DFT results

Task: estimate the rSCAN result for GaAlSb2 (P-4m2) (+2.4% biaxial strain in the (001) plane).
Answer: mh* (harmonic average over directions) 0.103 m_0, strain energy 8.965 meV/atom and half-trace of the in-plane stress tensor (compression negative) 2.006 GPa